## HgCd2ZnTe4 (space group P-4m2), (112) surface
the study of adsorption in HSE06+D4 (starting from r²SCAN+rVV10's structures) results
adsorption energy of O by HSE06+D4: 1.51 eV
adsorption energy of S by HSE06+D4: -0.47 eV
adsorption energy of O less that of S by HSE06+D4: 1.98 eV

## LaSbO3 (space group Pnma)
PBE0 results
net magnetic moment: 0.0 μB/atom

## silver chromium diselenide (AgCrSe2) (space group R3m, No. 160)
r²SCAN+rVV10 results
shear modulus: 25 GPa
Young's modulus: 68 GPa

## ordered Ge0.75Si0.25 (space group P3m1, No. 156)
r²SCAN+rVV10 results
net magnetic moment: 0.0 μB/atom

## Ta3Co2Au3 (space group P2/m, No. 10)
r²SCAN results
net magnetic moment: 0.0 μB/atom

## InGeTe2 (space group R-3m, No. 166), hydrogen interstitial
r²SCAN+rVV10 results
binding energy of one added H atom: -0.82 eV
volume that one added H atom takes up: 9.0 Å³
change of the cell's net moment with one H atom added: 0.00 μB

## Ag3SbS4 (space group Pmn21, No. 31), (110)-oriented surface
r²SCAN results
remark: perhaps lowered by a distortion
surface energy: 0.2 J/m2

## Sr2ZrTi2O8 (space group C2, No. 5)
r²SCAN results
net magnetic moment: 0.0 μB/atom

## ZnNiP2S6 (space group Cc, No. 9)
r²SCAN+rVV10 results
largest atomic moment: 1.42 μB
magnetisation: 0.00 T
lead of parallel spins over the best other order: -2 meV per magnetic atom

## LiHg2Cd8MoS12 (space group P1, No. 1)
r²SCAN+rVV10 results
remark: the magnetic order is undecided
largest atomic moment: 1.72 μB
magnetisation: 0.06 T
lead of parallel spins over the best other order: 0.0 meV per magnetic atom

## hafnium(IV) telluride (HfTe2) (space group Fd-3m, No. 227)
r²SCAN+rVV10 results
shear modulus: 22 GPa
Young's modulus: 55 GPa

## Cs3Ga13As10 (space group R-3, No. 148)
r²SCAN+rVV10 results
shear modulus: 40 GPa
Young's modulus: 96 GPa